Relaxed structures from a DFT study of these cases:
- a (001) superlattice of perovskite BaTiO3 and BaSnO3; 1 and 1 cation planes in turn, stress-free
- perovskite BaSnO3; stress-free

They can include metastable forms, forms that only their symmetry keeps from distorting, and reference structures, such as a clean host or a free molecule. Many lattices were held, and may come from another functional. Learned potentials proposed many of the starting structures, and made any amorphous part.

A crystal, started in the perovskite structure (Ba2SnTiO6), loosely relaxed in PBEsol with the lattice free:
{"group": "Pmc2_1", "cell": {"a": 8.035, "b": 4.084, "c": 8.182}, "sites": [["Ba", "4c", 0.244, 0.0032, 0.0037], ["O", "2a", 0, 0.0199, 0.248], ["O", "2a", 0, 0.4991, 0.4902], ["O", "2b", 0.5, 0.0033, 0.2504], ["O", "2b", 0.5, 0.4999, 0.4998], ["O", "4c", 0.241, 0.4906, 0.7463], ["Sn", "2b", 0.5, 0.497, 0.7503], ["Ti", "2a", 0, 0.4738, 0.2646]]}

A crystal, started in the perovskite structure (Ba2SnTiO6), loosely relaxed in PBEsol with the lattice free:
{"group": "P4/mbm", "cell": {"a": 8.173, "c": 8.035}, "sites": [["Ba", "4e", 0, 0, 0.2432], ["Ba", "4f", 0, 0.5, 0.2446], ["O", "8i", 0.01, 0.75, 0], ["O", "8j", 0.0016, 0.7499, 0.5], ["O", "8k", 0.2454, 0.2546, 0.241], ["Sn", "4h", 0.2486, 0.2514, 0.5], ["Ti", "4g", 0.2368, 0.7368, 0]]}

A crystal, started in the perovskite structure (Ba2SnTiO6), relaxed in PBEsol with the lattice free:
{"group": "Amm2", "cell": {"a": 8.036, "b": 5.769, "c": 5.793}, "sites": [["Ba", "4c", 0.256, 0, 0.0063], ["O", "4c", 0.259, 0, 0.4918], ["O", "4d", 0, 0.2494, 0.7493], ["O", "4e", 0.5, 0.2423, 0.7377], ["Sn", "2a", 0, 0, 0.4996], ["Ti", "2b", 0.5, 0, 0.5278]]}

A crystal, started in the perovskite structure (Ba2SnTiO6), relaxed in r2SCAN+rVV10 with the lattice free:
{"group": "Amm2", "cell": {"a": 8.054, "b": 5.776, "c": 5.798}, "sites": [["Ba", "4c", 0.2553, 0, 0.0054], ["O", "4c", 0.2583, 0, 0.4929], ["O", "4d", 0, 0.2494, 0.7495], ["O", "4e", 0.5, 0.2419, 0.7374], ["Sn", "2a", 0, 0, 0.4997], ["Ti", "2b", 0.5, 0, 0.5274]]}

A crystal, started in the perovskite structure (Ba2SnTiO6), relaxed in LDA with the lattice free:
{"group": "Amm2", "cell": {"a": 7.979, "b": 5.708, "c": 5.725}, "sites": [["Ba", "4c", 0.2565, 0, 0.0051], ["O", "4c", 0.2591, 0, 0.493], ["O", "4d", 0, 0.2495, 0.7493], ["O", "4e", 0.5, 0.2439, 0.7395], ["Sn", "2a", 0, 0, 0.4995], ["Ti", "2b", 0.5, 0, 0.5239]]}
